tetragonal Nb4N3, (100)-oriented surface
functional: r2SCAN
remark: on (100), next to Nb
ΔE‡_diss(H2*, r²SCAN): 0.28 eV
r2SCAN final-state (FS) energy of H2 split into neighbouring adsorbates: -0.86 eV
transition-state energy ETS for dissociative adsorption of H2 (r²SCAN): -0.09 eV

zirconium monogermanide (space group No. 62), (110)-oriented surface
functional: r2SCAN
remark: on (110), next to Zr
ΔE‡_diss(H2*, r²SCAN): 0.18 eV
transition-state energy ETS for dissociative adsorption of H2 (r²SCAN): -0.17 eV

Cu2CdSiTe3Se (space group No. 8), (010)-oriented surface
functional: r2SCAN
remark: on (010), next to Cu
ΔE‡_diss(H2*, r²SCAN): 0.61 eV
Ea(H2(g) dissociative adsorption, r2SCAN): 0.54 eV
transition-state energy ETS for dissociative adsorption of H2 (r²SCAN): 0.54 eV

gasparite-(La) (lanthanum arsenate), (010)-oriented surface
functional: r2SCAN
remark: on (010), next to La and O
ΔE‡_diss(H2*, r²SCAN): 1.98 eV
Ea(H2(g) dissociative adsorption, r2SCAN): 1.872 eV
transition-state energy ETS for dissociative adsorption of H2 (r²SCAN): 1.87 eV

Y2Ge5 (space group No. 59), (112)-oriented surface
functional: r2SCAN
remark: on (112), next to Ge and Y
ΔE‡_diss(H2*, r²SCAN): 0.68 eV
Ea(H2(g) dissociative adsorption, r2SCAN): 0.446 eV
r2SCAN final-state (FS) energy of H2 split into neighbouring adsorbates: 0.11 eV
transition-state energy ETS for dissociative adsorption of H2 (r²SCAN): 0.45 eV

chalcopyrite magnesium germanium phosphide, (110)-oriented surface
functional: r2SCAN
remark: on (110), next to Mg and P
ΔE‡_diss(H2*, r²SCAN): 0.69 eV
Ea(H2(g) dissociative adsorption, r2SCAN): 0.547 eV
r2SCAN final-state (FS) energy of H2 split into neighbouring adsorbates: 0.48 eV
transition-state energy ETS for dissociative adsorption of H2 (r²SCAN): 0.55 eV

Ti3CSe (space group No. 63), (010)-oriented surface
functional: r2SCAN
remark: on the first side of (010), next to Ti
ΔE‡_diss(H2*, r²SCAN): 0.09 eV
r2SCAN final-state (FS) energy of H2 split into neighbouring adsorbates: -1.70 eV
transition-state energy ETS for dissociative adsorption of H2 (r²SCAN): -0.35 eV

Sc3Sb2Se (space group No. 71), (010)-oriented surface
functional: r2SCAN
remark: on (010), next to Sc
ΔE‡_diss(H2*, r²SCAN): 1.30 eV
Ea(H2(g) dissociative adsorption, r2SCAN): 1.12 eV

ZnInGeAs3 (space group No. 8), (010)-oriented surface
functional: r2SCAN
remark: on (010), next to As and Ge
ΔE‡_diss(H2*, r²SCAN): 0.75 eV
Ea(H2(g) dissociative adsorption, r2SCAN): 0.694 eV
r2SCAN final-state (FS) energy of H2 split into neighbouring adsorbates: -0.69 eV
transition-state energy ETS for dissociative adsorption of H2 (r²SCAN): 0.69 eV

SrIrGa3 (space group Cmcm), (110) surface
functional: r2SCAN
remark: on (110), next to Ga and Sr
ΔE‡_diss(H2*, r²SCAN): 0.72 eV
Ea(H2(g) dissociative adsorption, r2SCAN): 0.626 eV
r2SCAN final-state (FS) energy of H2 split into neighbouring adsorbates: -0.11 eV
transition-state energy ETS for dissociative adsorption of H2 (r²SCAN): 0.63 eV

tantalum arsenide (space group No. 109), (103)-oriented surface
functional: r2SCAN
remark: on the As side of (103), nearest to Ta
ΔE‡_diss(H2*, r²SCAN): 0.22 eV
Ea(H2(g) dissociative adsorption, r2SCAN): 0.14 eV
r2SCAN final-state (FS) energy of H2 split into neighbouring adsorbates: -0.51 eV
transition-state energy ETS for dissociative adsorption of H2 (r²SCAN): 0.14 eV

Nb11Al4 (space group No. 10), (10-1)-oriented surface
functional: r2SCAN
remark: on the Nb3Al side of (10−1), next to Nb
ΔE‡_diss(H2*, r²SCAN): 0.05 eV
r2SCAN final-state (FS) energy of H2 split into neighbouring adsorbates: -1.83 eV
transition-state energy ETS for dissociative adsorption of H2 (r²SCAN): -0.45 eV

PdCu6 (space group No. 166), (10-17)-oriented surface
functional: r2SCAN
remark: on (10−17), next to Cu and Pd
ΔE‡_diss(H2*, r²SCAN): 0.28 eV
Ea(H2(g) dissociative adsorption, r2SCAN): 0.03 eV
r2SCAN final-state (FS) energy of H2 split into neighbouring adsorbates: -0.63 eV
transition-state energy ETS for dissociative adsorption of H2 (r²SCAN): 0.03 eV

Ni4AuAl3 (space group No. 123), (112)-oriented surface
functional: r2SCAN
remark: on (112), next to Ni
ΔE‡_diss(H2*, r²SCAN): 0.08 eV
transition-state energy ETS for dissociative adsorption of H2 (r²SCAN): -0.21 eV

half-Heusler LiMgBi (space group F-43m), (110) surface
functional: r2SCAN
remark: on (110), next to Bi, Li and Mg
ΔE‡_diss(H2*, r²SCAN): 1.03 eV
Ea(H2(g) dissociative adsorption, r2SCAN): 0.946 eV
r2SCAN final-state (FS) energy of H2 split into neighbouring adsorbates: 0.42 eV
transition-state energy ETS for dissociative adsorption of H2 (r²SCAN): 0.95 eV

Cr2Rh2N (space group No. 166), (0001)-oriented surface
functional: r2SCAN
remark: on (0001), next to Rh
ΔE‡_diss(H2*, r²SCAN): 0.14 eV
r2SCAN final-state (FS) energy of H2 split into neighbouring adsorbates: -0.93 eV
transition-state energy ETS for dissociative adsorption of H2 (r²SCAN): -0.12 eV

Zr4Zn2O (space group C2/m), (31-1) surface
functional: r2SCAN
remark: on (31−1), next to Zr
ΔE‡_diss(H2*, r²SCAN): 0.06 eV
r2SCAN final-state (FS) energy of H2 split into neighbouring adsorbates: -2.00 eV
transition-state energy ETS for dissociative adsorption of H2 (r²SCAN): -0.40 eV

YRh4Ge2 (space group No. 62), (410)-oriented surface
functional: r2SCAN
remark: on (410), next to Rh
ΔE‡_diss(H2*, r²SCAN): 0.00 eV
r2SCAN final-state (FS) energy of H2 split into neighbouring adsorbates: -0.87 eV
transition-state energy ETS for dissociative adsorption of H2 (r²SCAN): -0.47 eV

Ni4Zn3Si (space group No. 123), (104)-oriented surface
functional: r2SCAN
remark: on (104), next to Ni
ΔE‡_diss(H2*, r²SCAN): 0.06 eV
r2SCAN final-state (FS) energy of H2 split into neighbouring adsorbates: -1.23 eV
transition-state energy ETS for dissociative adsorption of H2 (r²SCAN): -0.33 eV

FeB-type lanthanum monosilicide, (210)-oriented surface
functional: r2SCAN
remark: on (210), next to La and Si
ΔE‡_diss(H2*, r²SCAN): 0.07 eV
r2SCAN final-state (FS) energy of H2 split into neighbouring adsorbates: -0.55 eV
transition-state energy ETS for dissociative adsorption of H2 (r²SCAN): -0.09 eV

chalcopyrite AgInS2 (space group I-42d), (110) surface
functional: r2SCAN
remark: on (110), next to In and S
ΔE‡_diss(H2*, r²SCAN): 1.03 eV
Ea(H2(g) dissociative adsorption, r2SCAN): 0.963 eV
r2SCAN final-state (FS) energy of H2 split into neighbouring adsorbates: -0.14 eV
transition-state energy ETS for dissociative adsorption of H2 (r²SCAN): 0.96 eV

MgZn3Se4 (space group No. 121), (102)-oriented surface
functional: r2SCAN
remark: on (102), next to Se and Zn
ΔE‡_diss(H2*, r²SCAN): 1.38 eV
Ea(H2(g) dissociative adsorption, r2SCAN): 1.258 eV
r2SCAN final-state (FS) energy of H2 split into neighbouring adsorbates: 1.21 eV
transition-state energy ETS for dissociative adsorption of H2 (r²SCAN): 1.26 eV

ZrCuSn (space group Pnma), (101) surface
functional: r2SCAN
remark: on (101), next to Zr
ΔE‡_diss(H2*, r²SCAN): 0.01 eV
transition-state energy ETS for dissociative adsorption of H2 (r²SCAN): -0.54 eV

Ba4ZnO (space group Cmcm), (100) surface
functional: r2SCAN
remark: on (100), next to Ba
ΔE‡_diss(H2*, r²SCAN): 0.18 eV
Ea(H2(g) dissociative adsorption, r2SCAN): 0.09 eV
r2SCAN final-state (FS) energy of H2 split into neighbouring adsorbates: -1.43 eV
transition-state energy ETS for dissociative adsorption of H2 (r²SCAN): 0.09 eV

Sc3Se3S (space group I4132), (100) surface
functional: r2SCAN
remark: on (100), next to Sc
ΔE‡_diss(H2*, r²SCAN): 1.37 eV
Ea(H2(g) dissociative adsorption, r2SCAN): 1.187 eV
r2SCAN final-state (FS) energy of H2 split into neighbouring adsorbates: 0.85 eV
transition-state energy ETS for dissociative adsorption of H2 (r²SCAN): 1.19 eV

Fe3Co7 (space group No. 12), (010)-oriented surface
functional: r2SCAN
remark: on (010), next to Co and Fe
ΔE‡_diss(H2*, r²SCAN): 0.13 eV
r2SCAN final-state (FS) energy of H2 split into neighbouring adsorbates: -1.14 eV
transition-state energy ETS for dissociative adsorption of H2 (r²SCAN): -0.03 eV

PbY4Te3 (space group No. 139), (100)-oriented surface
functional: r2SCAN
remark: on (100), next to Pb and Y
ΔE‡_diss(H2*, r²SCAN): 0.99 eV
Ea(H2(g) dissociative adsorption, r2SCAN): 0.766 eV
transition-state energy ETS for dissociative adsorption of H2 (r²SCAN): 0.77 eV

Ca3Al2Si2 (space group No. 71), (001)-oriented surface
functional: r2SCAN
remark: on (001), next to Ca and Si
ΔE‡_diss(H2*, r²SCAN): 0.40 eV
Ea(H2(g) dissociative adsorption, r2SCAN): 0.335 eV
r2SCAN final-state (FS) energy of H2 split into neighbouring adsorbates: 0.06 eV
transition-state energy ETS for dissociative adsorption of H2 (r²SCAN): 0.33 eV

In3CrO6 (space group No. 148), (21-34)-oriented surface
functional: r2SCAN
remark: on (21−34), next to In and O
ΔE‡_diss(H2*, r²SCAN): 0.51 eV
Ea(H2(g) dissociative adsorption, r2SCAN): 0.336 eV
transition-state energy ETS for dissociative adsorption of H2 (r²SCAN): 0.34 eV

Sc3ZrN4 (space group Cmmm), (201) surface
functional: r2SCAN
remark: on (201), next to N and Zr
ΔE‡_diss(H2*, r²SCAN): 0.60 eV
Ea(H2(g) dissociative adsorption, r2SCAN): 0.501 eV
r2SCAN final-state (FS) energy of H2 split into neighbouring adsorbates: 0.25 eV
transition-state energy ETS for dissociative adsorption of H2 (r²SCAN): 0.50 eV

Cu2Ge3O8 (space group No. 12), (100)-oriented surface
functional: r2SCAN
remark: on (100), next to Cu and O
ΔE‡_diss(H2*, r²SCAN): 0.64 eV
Ea(H2(g) dissociative adsorption, r2SCAN): 0.545 eV
r2SCAN final-state (FS) energy of H2 split into neighbouring adsorbates: 0.28 eV
transition-state energy ETS for dissociative adsorption of H2 (r²SCAN): 0.54 eV

wurtzite CdS (space group P63mc), (11-20) surface
functional: r2SCAN
remark: on (11−20), next to Cd and S
ΔE‡_diss(H2*, r²SCAN): 1.18 eV
Ea(H2(g) dissociative adsorption, r2SCAN): 1.113 eV
r2SCAN final-state (FS) energy of H2 split into neighbouring adsorbates: 0.85 eV
transition-state energy ETS for dissociative adsorption of H2 (r²SCAN): 1.11 eV